First-principles data

- clean (0001) facet of Ru, reaction [C5H14NSi]* + Ru(acac)2(CO)2 → acac* + [C5H14NSi]Ru(acac)(CO)2* (Ru(acac)2(CO)2 = bis(acetylacetonato)dicarbonylruthenium) at a full inhibitor layer of (dimethylamino)trimethylsilane (bound by SiMe3(NMe2) → SiC5H14N* + ½ H2; 1.9 per nm²), 1.57 nm² surface unit cell, gas-phase pressure of 10 Pa: transition-state theory on r²SCAN+rVV10 (remark: not checked against measurements; from a constrained structure, not a true saddle; the final products' energy is unknown; with estimated vibrations) log10(net TOF / s⁻¹) at 150 °C, without competing reactions -44.8, log10(net TOF / s⁻¹) at 250 °C, without competing reactions -34.5, log10(net TOF / s⁻¹) at 350 °C, without competing reactions -29.4
- amorphous InGaZnO4 cooled from the melt at 3 K/ps, Zn atom (bonded to 4 O; 2.74 Å from the defect) at an O vacancy holding two H (charge 0; as two H on metals; the missing O was bonded to 3 Ga; nearest metals Ga at 1.6 Å, Ga at 2.1 Å, Ga at 2.8 Å, Ga at 2.9 Å and Zn at 3.3 Å): r2SCAN meta-GGA (remark: such values missed their lab check; a learned potential made the glass; includes a lasting rearrangement of the glass) C_Q (e²qQ/h) of ⁶⁷Zn 12.2 MHz, quadrupolar asymmetry 0.83
- amorphous SiO2 with 4.1 Si-CH3 per nm², C atom (in C11H20O2; bonded to 2 C and O) of reacted 2,2,6,6-tetramethyl-3,5-heptanedione (enol) (turned into C12H23O2 (with CH3 from the slab, on Si)), coverage 0.34 per nm²: r²SCAN ΔSCF on r²SCAN+rVV10 geometries (remark: its lab check passed, but had no case like this; one small patch, and a learned potential made the glass; other products may be lower) binding energy Eb of the carbon 1s level with respect to the vacuum level of the surface without adsorbates (calibrated to one measured line) 290.56 eV
- electron-impact ion-pair formation from gas-phase CoF2(NH2) giving CoF(NH2)⁺ and F⁻: r²SCAN-D4//ωB97X-D3(BJ) (remark: not checked against measurements; a ground state's spin is unsure) minimum energy thermochemically required for the reaction at 0 K 9.65 eV
- CH2NC/Mo(111): r²SCAN+rVV10//rev-vdW-DF2 (remark: the same calculation in rev-vdW-DF2 missed its lab check) energy of formation from CH4(g), NH3(g) and H2(g) 2.19 eV
- gas-phase ion-pair formation e⁻ + PH2(OEt) → PH(OEt)⁺ + H⁻ + e⁻: B2GP-PLYP-D3(BJ)//ωB97X-D3(BJ) (remark: not checked against measurements) minimum energy thermochemically required for the reaction at 0 K 10.37 eV
- CH3CH2CH2CH3/RuSi(110) (CsCl-type, Ru/Si-terminated): rev-vdW-DF2 ΔZPVE on adsorption -0.03 eV, net QTAIM charge on the adsorbate 0.00 e, ΔΦ upon adsorption (1 adsorbate per 0.97 nm²) -0.57 eV, largest harmonic frequency of the adsorbed species 3012 1/cm
- non-crystalline In–Ga–Zn oxide with [In]:[Ga]:[Zn] = 3:1:2, O atom (bonded to 1 Ga and 3 Zn; 3.28 Å from the defect) at an O vacancy holding one H (charge +1; as H on metal; the missing O was bonded to 3 In and 1 Zn; nearest metals Zn at 1.8 Å, In at 2.1 Å, In at 2.5 Å, In at 2.6 Å and Zn at 3.6 Å): LAK on r²SCAN geometries (remark: such values missed their lab check; a learned potential made the glass) electric quadrupole coupling constant C_Q of the O-17 nucleus -1.84 MHz
- the gas-phase silylation TiI4 + Si2Cl6 → Ti(SiCl3)I3 + SiCl3I: transition-state theory with Eckart tunneling on PBE0-D3(BJ)//ωB97X-D3(BJ) (remark: not checked against measurements) log10 rate constant (cm3 molecule-1 s-1, 100 °C, high-P limit) -44.7, log10 rate constant (cm3 molecule-1 s-1, 200 °C, high-P limit) -38.6, log10 rate constant (cm3 molecule-1 s-1, 300 °C, high-P limit) -34.5, log10 rate constant (cm3 molecule-1 s-1, 400 °C, high-P limit) -31.7
- Cu2O(100) model of the Cu native oxide, with 5.6 bridging OH sites per nm², H2O adsorbed on a full inhibitor layer of butylphosphonic acid (bound by BuPO3H2 + OH* → PC4H10O3* + H2O; 5.6 per nm²), 1.43 nm² surface unit cell, gas-phase pressure of 10 Pa: transition-state theory on optB88-vdW//r²SCAN+rVV10 (remark: r2SCAN+rVV10 missed its lab check on layers' densities and losses) log10 θeq of the intact molecule at 250 °C, neglecting reactions -8.3
- titanium disilicide (TiSi2) (Fddd, #70), S interstitial migration, between jumps S replaces a lattice Si and forces it out, transport along [001], where it is fastest, lattice parameters a, b, c in increasing order, exposed to H2S and H2 at 1 bar each, extrapolated from the dilute regime ignoring compound formation: r²SCAN+rVV10 + harmonic transition-state theory on rescaled r²SCAN geometries and vibrations (remark: not checked against measurements) log₁₀ of the permeability Φ (atoms m⁻¹ s⁻¹) at 100 °C -27.6, log₁₀ of the permeability Φ (atoms m⁻¹ s⁻¹) at 400 °C -6.3, log₁₀ of the permeability Φ (atoms m⁻¹ s⁻¹) at 800 °C 3.6
- the aqueous cleavage of the Si-Ge bond of Si(GeH3)2(OH)-GeH3 (a cluster model of SiGe) by HF2⁻, 3 further explicit waters, etchant at 1 mol/L, associative path: PBE0-D3(BJ)/SMD//B3LYP-D4 (remark: this method missed its lab check; ωB97M-V's barriers for Ge and SiGe are far above those from measured etch rates) Gibbs free energy barrier at 25 °C (largest rise from the reactants or any preceding minimum) 67.3 kJ mol⁻¹, base-10 logarithm of the per-bond Eyring rate in s⁻¹ at 25 °C and an etchant concentration of 1 mol L⁻¹ 1.0
- amorphous HfO2 with 6.7 OH per 100 Å² of surface, reaction O-H* + Ru(EtCp)(NC4H4) → O-Ru(EtCp)* + pyrrole (Ru(EtCp)(NC4H4) = (ethylcyclopentadienyl)(pyrrolyl)ruthenium), 1.19 nm² supercell: r²SCAN+rVV10 (remark: one patch of a glass that a learned potential made) dTS(H–N) of the bond formed in the reaction 1.08 Å, dTS(Ru–O) of the bond formed in the reaction 2.68 Å, O–H separation at the saddle point for the bond that breaks 1.51 Å, Ru–N separation at the saddle point for the bond that breaks 2.73 Å, smallest of the 4 scissile ruthenium–carbon bond distances at the transition state 2.16 Å, longest of the 4 scissile Ru–C bond lengths in the TS geometry 2.66 Å
- imidazole adsorbed on Si(100)-(2×1), with one Cl on each dimer atom, coverage 0.85 per nm², intact: HSE06-D3//r²SCAN+rVV10 (remark: not checked against measurements; a bond of the surface opens) E_ads (negative for stable adsorption) -0.53 eV
- the gas-phase dissociation GaMeI⁻ → GaMe + I⁻: ωB97M-V//ωB97X-D3(BJ) (remark: not checked against measurements) dissociation energy (T = 0 K) 0.79 eV
- fluorite-type cobalt disilicide (Fm-3m, #225): DFT (PBEsol) (remark: not checked against measurements) ballistic conductance per unit area across the (001) plane 0.805 ×10¹⁵ S/m², ballistic conductance per unit area across the (110) plane 0.806 ×10¹⁵ S/m², ballistic conductance per unit area across the (111) plane 0.835 ×10¹⁵ S/m², average Sharvin conductance per unit area over all plane orientations 0.814 ×10¹⁵ S/m²
- clean β-Ga2O3(010) surface, reaction Ga* + 3 Hacnac(g) → Ga vacancy holding 3 H + Ga(acnac)3(g) (acnac = 4-iminopent-2-en-2-olate) at a top Ga atom (originally bonded to 3 O), 1.37 nm² surface cell: r²SCAN+rVV10 (remark: this method missed its lab check on which materials etch; the surface is metastable, as it has a lower form) overall energy of reaction per atom etched -3.58 eV
- gaseous CH3CH2CH2CH2CH3, 10 Pa in 100 Pa of N2: unimolecular rate theory on PBE0-D3(BJ) (remark: the same calculation in ωB97M-V missed its lab check on main-group rates; faster routes may be missing) log10 of the upper limit to the total single-step unimolecular decomposition rate in s⁻¹ at 100 °C -28.5, log10 of the upper limit to the total single-step unimolecular decomposition rate in s⁻¹ at 200 °C -18.0, log10 of the upper limit to the total single-step unimolecular decomposition rate in s⁻¹ at 300 °C -11.2, log10 of the upper limit to the total single-step unimolecular decomposition rate in s⁻¹ at 400 °C -6.4, conservative (lower-bound) decomposition temperature, total one-step unimolecular rate of 0.01 s⁻¹ 530 °C
- free-standing (0001) film of 2 cation layers cut from hexagonal (P-3m1) La2O3, indices based on a 3.9 × 3.9 × 6.1 Å unit cell, bare surfaces: one-shot HSE06 on r²SCAN+rVV10 orbitals and geometries (remark: not checked against measurements; the k-mesh can miss a band edge) depth of the bulk conduction band minimum below the mean vacuum level of the two faces 1.25 eV
- gas-phase dissociation MgH(NHMe)⁻ → Mg(NHMe) + H⁻: ωB97M-V//ωB97X-D3(BJ) (remark: not checked against measurements) dissociation energy (T = 0 K) 2.39 eV
- the reaction Rh(CO)4* → Rh(CO)3* + CO* on Rh(111) precovered with 4.0 O per nm², 1.01 nm² cell: optB88-vdW//rev-vdW-DF2 (remark: the same calculation in rev-vdW-DF2 missed its lab check on clean surfaces' barriers; a ligand is bound by another atom than usual; the layer rearranges into a higher form than its reference, and a lower one may exist; the search may have missed a lower arrangement of the layer) ETS − EIS, with the adsorbed reactant as initial state 0.10 eV
- clean (111) facet of Cu, reaction HfCp(NMe2)3 → Hf(C5H5)(NMe2)2* + NMe2* (HfCp(NMe2)3 = (cyclopentadienyl)tris(dimethylamido)hafnium) at a full inhibitor layer of hexanethiol (bound by HexSH → C6H13S* + ½ H2; 6.1 per nm²), less one molecule per cell,, 1.48 nm² supercell: rev-vdW-DF2//r²SCAN+rVV10 (remark: not checked against measurements; a lower path may exist; a surface atom is drawn up, over an unknown barrier; from a constrained structure, not a true saddle; the inhibitors move aside, over an unknown barrier) transition-state energy relative to the separated reactants 7.36 eV, surface reaction barrier starting from the adsorbed state 7.89 eV, change in transition-state energy on inhibition, inhibited minus uninhibited, most favourable site on each surface 7.56 eV
- gas-phase reaction MoO(OiPr)4 → MoO(OH)(OiPr)3 + propene: ωB97M-V//PBE0-D3(BJ) (remark: not checked against measurements) enthalpy of reaction at 298 K 74.3 kJ mol⁻¹, Gibbs energy change on reaction at 298 K and 1 bar 17 kJ mol⁻¹, Gibbs energy change on reaction at 500 K and 1 bar -25 kJ mol⁻¹, Gibbs energy change on reaction at 700 K and 1 bar -66 kJ mol⁻¹
- ZrRhGe (Pnma), r2SCAN structure, axes b < a < c: HSE06 + Boltzmann transport with a constant mean free path (remark: the same calculation in r2SCAN missed its lab check) ordinary Hall coefficient for B ∥ a and ωcτ ≪ 1 at 295 K (RH < 0 for electrons) -1.81 ×10⁻¹⁰ m³/C, 295 K ordinary Hall coeff. (low field, B along b, − for electrons, + for holes) 2.06 ×10⁻¹⁰ m³/C, ordinary Hall resistivity per unit field ρH/B at 295 K for weak B along c (negative for electron-like conduction) 1.17 ×10⁻¹⁰ m³/C, directional mean of the ordinary Hall coefficient for ωcτ ≪ 1 at 295 K (RH < 0 for electrons) 0.475 ×10⁻¹⁰ m³/C